DFT results

At the DFT-PBE level, CsKPdBr4 in Pmmm, orthorhombic ([100], [010] shear strain component = +2.25%) shows an energy difference ΔE with respect to the unstrained lattice of 0.216 meV/atom and a shear stress of 0.076 GPa.

According to DFT-PBE, Ba2TiSnO6 in Pmm2, orthorhombic ((001)-plane biaxial strain: +2%, cell clamped out of plane) has an energy difference ΔE with respect to the unstrained lattice of 10.59 meV/atom and an average in-plane normal stress (+ tensile, − compressive) of 6.111 GPa.

At the DFT-PBE level, BaPbZr2O6 in Pmm2, orthorhombic (-3% equibiaxial strain in (010)) shows an energy difference ΔE with respect to the unstrained lattice of 25.34 meV/atom and an average in-plane normal stress (+ tensile, − compressive) of -9.555 GPa.

According to Stillinger-Weber (force field), zinc-blende ZnS (-1% equibiaxial strain in (111)) has an energy difference ΔE with respect to the unstrained lattice of 1.394 meV/atom and an average in-plane normal stress (+ tensile, − compressive) of -1.211 GPa.

According to DFT-PBEsol, BaSrZr2O6 in P4/mmm (+1% biaxial strain in the (001) plane) has an energy difference ΔE with respect to the unstrained lattice of 3.023 meV/atom and an average in-plane normal stress (+ tensile, − compressive) of 3.545 GPa.

According to PET-OMat-S (machine-learned potential), Cu2InScO4 in P-3m1, trigonal ((11-20)-plane biaxial strain: +1.5%, cell clamped out of plane) has an energy difference ΔE with respect to the unstrained lattice of 6.472 meV/atom and an average in-plane normal stress (+ tensile, − compressive) of 4.896 GPa.

At the DFT-PBE level, ordered GaP0.5As0.5 in P-4m2, tetragonal ([110], [001] shear strain component = +1.5%) shows an energy difference ΔE with respect to the unstrained lattice of 0.897 meV/atom and a shear stress of 0.857 GPa.

According to DFT-PBE, HfZr2Nb2N5 in R3m (-1.6% biaxial strain in the (0001) plane) (remark: doubtful) has an energy difference ΔE with respect to the unstrained lattice of 7.839 meV/atom.